Calculated properties

| Crystal | Case | Theory | Remark | Initial-state chemical shift of the O 1s binding energy from its mean in the defect-free film [eV] | Initial-state O 1s core-level binding energy shift relative to the same atom in the defect-free structure [eV] |
|---|---|---|---|---|---|
| amorphous InGaZnO₄ generated with a cooling rate of 3 K/ps | O atom (bonded to 1 In, 1 Ga and 1 Zn; to 1 In, 2 Ga and 1 Zn without the defect; 1.85 Å from the defect) at interstitial H (charge +1; as a hydroxyl; nearest metals Ga at 2.3 Å, Ga at 2.7 Å, In at 2.8 Å, Zn at 2.9 Å and In at 3.0 Å) | r2SCAN | not checked against measurements; a learned potential made the glass; includes a lasting rearrangement of the glass; without the cell's charged background, about 0.2 eV higher per unit of positive charge; with the core hole its sign may differ | -0.64 | -0.75 |